DFT results

Task: estimate the PBEsol result for Al2 K1 Rb1 S4 (Pm) (remark: doubtful: the cell and its end members may not have kept one structure).
Answer: energy of mixing from RbAlS2 and KAlS2 in the Ama2 structure 0.462 meV/atom